{"formula": "Fe1 Rh2", "sg": "I4_1/amd", "xc": "HSE06", "calculated band gap [eV]": 0.00}
{"formula": "Ba12 Mg1 Zn5", "sg": "Immm", "xc": "r2SCAN", "states at the Fermi level [per eV per atom]": 0.73}
{"formula": "TmPdZn", "sg": "P-62m", "xc": "r2SCAN", "bulk modulus [GPa]": 103}
{"formula": "Ca6V2N6H", "sg": "R-3", "xc": "r2SCAN", "energy of formation [eV/atom]": -1.24}
{"formula": "Br7 Pu2 Rb1", "sg": "Cmmm", "xc": "r2SCAN+rVV10", "hole mass (along a) [m_e]": 40, "hole mass (along b) [m_e]": 47}
{"formula": "MnFe2Zn", "sg": "P4/mmm", "xc": "r2SCAN", "electrons per atom (filled shells, Mn 3d)": 5.7, "band centre from the Fermi level (filled shells, Mn 3d) [eV]": -2.26, "electrons per atom (filled shells, Fe 3d)": 6.8, "band centre from the Fermi level (filled shells, Fe 3d) [eV]": -2.49, "electrons per atom (filled shells, Zn 3d)": 10, "band centre from the Fermi level (filled shells, Zn 3d) [eV]": -7.60}
{"formula": "C6H6NBr", "sg": "P21/m", "xc": "r2SCAN+rVV10", "elastic constant (C44) [GPa]": 2.3, "elastic constant (C55) [GPa]": 4.9, "elastic constant (C66) [GPa]": 1.5, "elastic constant (C15) [GPa]": 1.3, "elastic constant (C25) [GPa]": -2.4, "elastic constant (C35) [GPa]": 4.4}
{"formula": "K3Sr2IrO6", "sg": "C2/m", "case": "193Ir Mössbauer spectrum", "xc": "r2SCAN", "isomer shift against Ir metal (Ir) [mm/s]": -0.42}
{"formula": "LaYMg2", "sg": "P4/mmm", "xc": "r2SCAN", "mean interband ε2 from 800 to 2500 nm": 32}
{"formula": "Au1 Ni1 Rh1 Sn1", "sg": "F-43m", "case": "119Sn Mössbauer parameters", "xc": "r2SCAN", "isomer shift against CaSnO3 or SnO2 (Sn) [mm/s]": 1.42, "quadrupole splitting (Sn) [mm/s]": 0.00}
{"formula": "Au1 C2 Ta4 Zn1", "sg": "P-6m2", "xc": "r2SCAN", "resistivity times mean free path along worst axis [×10⁻¹⁶ Ω m²]": 17.2}
{"formula": "Mg3Au3Ga8", "sg": "Immm", "xc": "r2SCAN", "absorption of a small sphere in water (400 to 700 nm) [μm²/μm³]": 8.6, "absorption of a small sphere in water (700 to 1350 nm) [μm²/μm³]": 2.6}
{"formula": "Ba3Au2Zn", "sg": "Pnma", "xc": "r2SCAN", "energy of formation [eV/atom]": -0.58}
{"formula": "Mg5RhAu2", "sg": "Pbam", "xc": "r2SCAN", "states at the Fermi level per eV per atom of its element (Rh 4d)": 0.43, "states at the Fermi level per eV per atom of its element (Au 5d)": 0.034}
{"formula": "Ca2 Mg17", "sg": "R-3m", "xc": "r2SCAN", "reflectance (450 nm) [%]": 85, "reflectance (550 nm) [%]": 84, "reflectance (633 nm) [%]": 83, "reflectance (650 nm) [%]": 83}
{"formula": "Hf2 N4 Ni1 Sr1", "sg": "Cmcm", "xc": "r2SCAN", "plasma frequency [eV]": 1.84, "rms Fermi velocity [×10⁵ m/s]": 3.66, "resistivity times mean free path [×10⁻¹⁶ Ω m²]": 53.8, "lowest plasma frequency [eV]": 0.65, "highest plasma frequency [eV]": 2.89, "resistivity times mean free path along best axis [×10⁻¹⁶ Ω m²]": 22.0}
{"formula": "K2AmCl6", "sg": "P21/c", "xc": "r2SCAN+rVV10", "effective density of valence states at 300 K [per cm³]": 1.1e+20, "distance to the next valence band of its spin [eV]": 0.00, "distance to the valence top of the other spin [eV]": 0.83}
{"formula": "As1 K1 S5 Sn1", "sg": "Pbam", "xc": "r2SCAN+rVV10", "electron density of states mass [m_e]": 2.9, "effective density of conduction states at 300 K [per cm³]": 1.3e+20, "distance to the next conduction band [eV]": 0.00, "hole mass [m_e]": 2.6, "hole density of states mass [m_e]": 3.7, "effective density of valence states at 300 K [per cm³]": 1.8e+20}
{"formula": "Cl2 Ni2 O3 Te1", "sg": "P2_1/m", "xc": "r2SCAN+U+rVV10", "electron mass (at 8° from [101]) [m_e]": 4.5, "electron mass (at 19° from [10−1]) [m_e]": 6.7, "electron mass (along b) [m_e]": 8.0}
{"formula": "Al4 Ga4 Mg1", "sg": "I4/mmm", "xc": "r2SCAN", "field gradient Vzz (Mg) [×10²¹ V/m²]": -0.17, "field gradient's asymmetry (Mg)": 0.00, "quadrupole coupling size (Mg) [MHz]": 0.835, "highest NQR line (Mg) [MHz]": 0.250, "field gradient Vzz (Ga) [×10²¹ V/m²]": 2.33, "field gradient's asymmetry (Ga)": 0.69}
{"formula": "Bi1 Ca1 Cl6 Na1", "sg": "P-31c", "xc": "r2SCAN shifted to the HSE06 gap + SOC", "refractive index at 589 nm (across c)": 1.97, "refractive index at 589 nm (along c)": 1.92}
{"formula": "Co6 Sm3 Sn5", "sg": "Immm", "xc": "r2SCAN", "largest spin moment within a sphere without 4f moments [μB]": 1.91, "best other order less best altermagnet [meV per magnetic atom]": -102}
{"formula": "Nb1 Si1 Te1", "sg": "P4/nmm", "xc": "r2SCAN+rVV10", "mean Bader basin volume (Nb) [Å³]": 14.9, "mean Bader basin volume (Si) [Å³]": 15.8, "mean Bader basin volume (Te) [Å³]": 32.4}
{"formula": "Cl1 O2 Ra1 Sb1", "sg": "Cmcm", "xc": "r2SCAN", "electrons per atom (filled shells, Cl 3p)": 5.8, "band centre from the valence band top (filled shells, Cl 3p) [eV]": -2.64}
{"formula": "Ca5 In2", "sg": "Ibam", "xc": "r2SCAN", "elastic constant (C11) [GPa]": 49.2, "elastic constant (C12) [GPa]": 17.8, "elastic constant (C13) [GPa]": 20.3, "elastic constant (C22) [GPa]": 48.4, "elastic constant (C23) [GPa]": 16.2, "elastic constant (C33) [GPa]": 49.5}
{"formula": "terbium bismuthide", "sg": "Fm-3m", "xc": "r2SCAN+rVV10", "states at the Fermi level per eV per atom of its element (Tb 5d)": 0.14, "states at the Fermi level per eV per atom of its element (Bi 6s)": 0.001, "states at the Fermi level per eV per atom of its element (Bi 6p)": 0.087}
{"formula": "Al2 Np1 O9 Sr3", "sg": "P-3m1", "xc": "r2SCAN", "energy above hull [meV/atom]": 39, "cohesive energy [eV/atom]": 6.10, "density [g/cm³]": 6.35, "formation energy with spin-orbit coupling [eV/atom]": -3.284}
{"formula": "In3 Sr2 Zn1", "sg": "Cm", "xc": "r2SCAN", "interband ε2 (0.5 eV)": 17, "interband ε2 (0.75 eV)": 21, "interband ε2 (1 eV)": 29, "interband ε2 (1.25 eV)": 20, "interband ε2 (1.5 eV)": 25, "interband ε2 (2 eV)": 29}
{"formula": "Ca1 In5 Rh2", "sg": "Immm", "xc": "r2SCAN", "field gradient Vzz (Ca) [×10²¹ V/m²]": 2.35, "field gradient's asymmetry (Ca)": 0.17, "quadrupole coupling size (Ca) [MHz]": 2.32, "highest NQR line (Ca) [MHz]": 0.496, "field gradient Vzz (Rh) [×10²¹ V/m²]": -3.84, "field gradient's asymmetry (Rh)": 0.90}
{"formula": "Ir4 Mg7 Y3", "sg": "C2/m", "xc": "r2SCAN", "width of hyperbolic range [eV]": 0.00, "mean interband ε2 from 800 to 2500 nm": 44}
{"formula": "Hf3 N2 Ta1", "sg": "Cmcm", "xc": "r2SCAN", "interband ε2 (3 eV)": 15, "interband ε2 (5 eV)": 7.1}
{"formula": "Ba1 Bi4 In6", "sg": "P-6m2", "xc": "r2SCAN+rVV10", "colour CIELAB (L*)": 84, "colour CIELAB (a*)": 2, "colour CIELAB (b*)": 0.00, "colour CIELAB (C*)": 2}